Simulation summary

r2SCAN meta-GGA run on Mg3CdZnSeTe4 (space group #8) finished: bulk modulus B0 = 41 GPa
DFT-LDA run on CaPb2S3 (space group P-3m1) finished: bulk modulus B0 = 66 GPa
MACE-MPA-0 (machine-learned potential) run on InGa3As3Sb (space group #160) finished: bulk modulus B0 = 48 GPa
r2SCAN meta-GGA run on MgCo2Pb (space group #123) finished: bulk modulus B0 = 129 GPa
PET-OMat-S (machine-learned potential) run on antiperovskite Co3CuN finished: bulk modulus B0 = 183 GPa
DFT (PBEsol) run on Ga3Al3P4As2 (space group P3m1) finished: bulk modulus B0 = 80 GPa
r2SCAN meta-GGA run on Mo6SnPb (space group #123) finished: bulk modulus B0 = 216 GPa
SevenNet-0 (machine-learned potential) run on SrIrNi (space group Imma) finished: bulk modulus B0 = 96 GPa
PET-OMat-S (machine-learned potential) run on vacancy-ordered double perovskite Cs2SnCl6 finished: bulk modulus B0 = 8 GPa
r2SCAN meta-GGA run on BaFeSeO6 (space group #149), same cell size and shape as BaFeTeO6 finished: bulk modulus B0 = 81 GPa
DFT (PBEsol) run on ZrRhAl5 (space group P4/mmm) finished: bulk modulus B0 = 121 GPa
PET-OMat-S (machine-learned potential) run on CsCoS2 (space group Immm) (remark: doubtful: it relaxed to a cell whose proportions differ from the given one's by over 8%) finished: bulk modulus B0 = 18 GPa
DFT (PBEsol) run on Ni5Cu (space group #187) finished: bulk modulus B0 = 217 GPa
HSE06+D3 run on Ne (space group #225), under an applied pressure of 4 GPa finished: bulk modulus B0 = 23 GPa [measured: Ne (solid, Fm-3m): bulk modulus = 1.097 GPa (extrapolated from 4.7-110 GPa data, diamond-anvil XRD)]
PET-OMat-S (machine-learned potential) run on Sc2Co3Al (space group #194), same cell size and shape as Sc2Co3In (remark: doubtful: it relaxed to a cell whose proportions differ from the given one's by over 8%) finished: bulk modulus B0 = 83 GPa
MACE-MPA-0 (machine-learned potential) run on KNaNb2Se6 (space group #35) finished: bulk modulus B0 = 24 GPa